| Formula | System | Functional | Remark | Result |
|---|---|---|---|---|
| Si(100)-(2×1), with one NH2 and one H on each dimer, and every NH2 on the same side of the row | reaction N-H* + SiH(NMe2)3 → N-SiH(NMe2)2* + HNMe2 (first ligand exchange), 1.18 nm² cell | r²SCAN+rVV10 | not checked against measurements | energy change on reactant adsorption (adsorbed minus separated) -0.64 eV; overall reaction energy ΔE (isolated reactants → isolated products) -0.44 eV; reaction energy from separated reactants to separated products at the most favorable site found -0.50 eV; reaction energy ΔE from non-interacting reactants to adsorbed products, desorption not included -0.75 eV; ΔE<sub>des</sub> (gaseous product) 0.31 eV |
| amorphous SiO2 with 4.1 Si-CH3 per nm² | etch step (*O)3Si(CH3) + H2O(g) → (*O)2Si(CH3)(OH) + *OH (H2O breaking the Si-O back bond), at the Si that starts bonded to O at 1.62, O at 1.64, O at 1.67 and C at 1.85 Å, whose 1.62 Å bond breaks, 1.45 nm² cell | RPBE//r²SCAN+rVV10 | not checked against measurements; one patch of a glass that a learned potential made; one site of one small amorphous model | energy change on adsorption of the intact reactant (negative if bound) -0.05 eV; product energy relative to the separated reactants at the best site found -1.46 eV |